Simulation summary

Li2Mg(CO3)2 (space group C2/m) / r2SCAN+rVV10 / E_form -2.1 eV atom⁻¹
YTh2SiN5 (space group P4/ncc) / DFT-r2SCAN / E_form -1.7 eV atom⁻¹
vaesite (nickel disulfide) / DFT-r2SCAN / E_form -0.4 eV atom⁻¹ [experiment: formation enthalpy -140 kJ/mol (298 K)]
Pb2ThTiO6 (space group P4mm) / r2SCANh / E_form -2.6 eV atom⁻¹
Ti2NiP2 (space group Pnma) / DFT-r2SCAN / E_form -1.2 eV atom⁻¹
Th3SiN (space group Cmcm) / DFT-r2SCAN / E_form -0.9 eV atom⁻¹
La2CuRuO6 (space group P21/m) / DFT-r2SCAN / E_form -2.4 eV atom⁻¹
SrGa2Te4 (space group I-4) / r2SCAN+rVV10 / E_form -0.8 eV atom⁻¹